[r²SCAN] orthorhombic Nb₆Si₅ (space group Ibam): bandwidth of hyperbolic dispersion = 0.00 eV, C* (CIE L*C*h) = 1, perceptual lightness L* = 76, a* value = -1, b* = -1, smallest eigenvalue of the plasma frequency tensor = 2.00 eV
[r²SCAN] hexagonal LiErSn (space group P6₃mc): bandwidth of hyperbolic dispersion = 0.00 eV, C* (CIE L*C*h) = 11, perceptual lightness L* = 76, a* value = 1, b* = 10, smallest eigenvalue of the plasma frequency tensor = 1.75 eV
[r²SCAN] hexagonal Zr₉Re₄P (space group P6₃/mmc): bandwidth of hyperbolic dispersion = 0.00 eV, C* (CIE L*C*h) = 1, perceptual lightness L* = 79, a* value = 0.00, b* = 0.0, smallest eigenvalue of the plasma frequency tensor = 1.68 eV
[r²SCAN] cubic FeCo₇ (space group Im3̄m): bandwidth of hyperbolic dispersion = 0.00 eV, C* (CIE L*C*h) = 7, perceptual lightness L* = 75, a* value = -1, b* = -7, smallest eigenvalue of the plasma frequency tensor = 8.07 eV